| compound | space group | case | experiment | method | remark | E_vac − EF [eV] |
|---|---|---|---|---|---|---|
| orthorhombic WMo | Imma | (010) surface plane, film 4.4 angstroms in thickness | - | PBEsol | - | 4.6 |
| hexagonal Sb2InP3 | P-6m2 | (11-20) surface plane, film 9.2 angstroms in thickness | - | PBE+D3(BJ) | - | 4.4 |
| rutile-type RhO2 | - | (001) surface plane, film 7.7 angstroms in thickness | - | PBE | - | 5.3 |
| monoclinic TiSnS4 | P2/m | atomically thin sheet, 1 layer thick | - | LDA | - | 6.5 |
| MgZn3O4 | Amm2 | (010) surface, 4.0 Å film | - | PBE | - | 5.6 |
| TiPtSi2 | Pmn21 | (100) surface, 8.1 Å film | - | PBE | - | 4.4 |
| MnP-type NiSi | Pnma | (001) surface, 14.0 Å film | NiSi (Pnma): work function = 4.84 eV | PBEsol | - | 4.5 |
| orthorhombic ZrTiGe2Si2 | F222 | (110) surface plane, film 11.0 angstroms in thickness | - | PBE | - | 3.9 |
| tetragonal RuNiAgAl2 | I4mm | (110) surface plane, film 4.2 angstroms in thickness | - | PBE | - | 4.7 |
| orthorhombic SrCu2O3 | Cmmm | (100) surface plane, film 6.0 angstroms in thickness | - | PBE | - | 4.1 |
| α-Ti | P63/mmc | (10-10) surface plane, film 7.6 angstroms in thickness | Ti (hcp, P63/mmc): work function = 4.33 eV | PBE | - | 3.8 |
| rock-salt GdS | - | (110) surface plane, film 9.8 angstroms in thickness | - | PBEsol | not the ground state | 2.9 |